Calculated properties

formula	space group	theory	InVO4–GaVO4 mixing energy (P2/c endmembers as reference) [meV per atom]
InGa3V4O16	C2	GGA-PBEsol	11.55